dissociation of adsorbed AlHBr2 into adsorbed AlHBr and Br on Mo(110) | RPBE//rev-vdW-DF2 (remark: this method puts whole depositions too far uphill; a bond is so stretched that an adsorbate may be little more than its pieces) | ΔE of reaction with adsorbates at infinite separation -0.40 eV